Simulation summary

Crystal	Symmetry	Case	Functional	Remark	Solution energy without ZPE correction [eV]	Solution energy E$_{sol}$ with r²SCAN ZPE [eV]
TiAlN2	I41/amd	He trapped at a vacancy of Ti, He next to 6 N, one Al atom moved from its own site to a site of Ti, including the vacancy's formation, He taken from He gas, removed Ti referred to the pure element	r2SCAN+rVV10 on rescaled r2SCAN geometries	not checked against measurements	3.51	3.62